First-principles data

cubic yttrium sesquioxide [Ia-3], complex of a N-on-O substitution and a vacancy on the Y sublattice, charge -1, spin 1/2, on the Y site with 6 O at a mean 2.28 Å, about C1 symmetry, nucleus: Y with 6 O at 2.22 to 2.37 Å, 3.31 Å from the atom with the most spin by DD-PBE0 on HSE06 geometries (remark: this charge is never the stable one; the isotropic part lacks core polarization) → isotropic ⁸⁹Y hyperfine coupling a -1.12 MHz, axial ⁸⁹Y hyperfine coupling b (A∥ = a + 2b) -0.38 MHz